Q: What does LC-ωPBE give for Cd2Ta2O7 (Fd-3m)?
A: The theoretical band-gap energy is 9.0 eV.
Measurements on it find a band gap of 3.35 eV.

Q: What does r2SCANh give for Cs2KRbSe6 (Cm, no. 8)?
A: The theoretical band-gap energy is 1.7 eV.

Q: What does r2SCAN meta-GGA give for a (1 0 0)-oriented surface of AgZn2GaS4 (I-42m, no. 121) (5.5 Å thin film)?
A: The theoretical band-gap energy is 2.1 eV.

Task: estimate the DFT (PBEsol) result for TiAg2Cu3Al4 (Cm).
Answer: theoretical band-gap energy 0.0 eV